{"compound": "TiMo", "space_group": "Cmmm", "method": "PET-MAD-S 1.6 (machine-learned potential)", "energy of formation [eV/atom]": -0.10}
{"compound": "Pb2TiSnO6", "space_group": "Pmm2", "method": "TPSS", "remark": "doubtful: it includes the strain energy of another functional's geometry", "energy of formation [eV/atom]": -1.90}
{"compound": "Si7C6Ge", "space_group": "Imm2", "method": "GGA-PBE", "energy of formation [eV/atom]": -0.06}
{"compound": "Sn2S2SeTe", "space_group": "P3m1", "method": "DFT-LDA", "energy of formation [eV/atom]": -0.35}
{"compound": "Ge11C3", "space_group": "Cm", "method": "GGA-PBE", "remark": "doubtful: it includes the strain energy of another functional's geometry", "energy of formation [eV/atom]": 0.43}
{"compound": "Ga2PSb", "space_group": "R3m", "method": "PET-MAD-S 1.6 (machine-learned potential)", "energy of formation [eV/atom]": -0.29}
{"compound": "RuNi2AgAl4", "space_group": "R-3m", "method": "GGA-PBE", "energy of formation [eV/atom]": -0.49}
{"compound": "WMoO6", "space_group": "P4mm", "method": "GGA-PBE", "remark": "doubtful: it includes the strain energy of another functional's geometry", "energy of formation [eV/atom]": -2.03}
{"compound": "W3VS7Se", "space_group": "P3m1", "method": "PBE+D3(BJ)", "energy of formation [eV/atom]": -0.90}
{"compound": "Hf5Al2C3", "space_group": "R-3m", "method": "GGA-PBEsol", "energy of formation [eV/atom]": -0.82}
{"compound": "ScBi2FeO6", "space_group": "R3", "method": "GGA-PBEsol", "remark": "doubtful: it includes the strain energy of another functional's geometry", "energy of formation [eV/atom]": -1.84}
{"compound": "Al4Te2SeS", "space_group": "P3m1", "method": "PBE+D3(BJ)", "energy of formation [eV/atom]": -0.48}
{"compound": "GeSiO4", "space_group": "Pmma", "method": "SevenNet-0 (machine-learned potential)", "energy of formation [eV/atom]": -2.18}
{"compound": "alpha-NaFeO2-type sodium indate", "space_group": "R-3m", "method": "MS2", "remark": "doubtful: it includes the strain energy of another functional's geometry", "energy of formation [eV/atom]": -1.69}
{"compound": "Nb4Co7Cu", "space_group": "P2/m", "method": "GGA-PBEsol", "energy of formation [eV/atom]": -0.16}
{"compound": "HfMoS4", "system": "sheet", "method": "GGA-PBE", "energy of formation [eV/atom]": -1.06}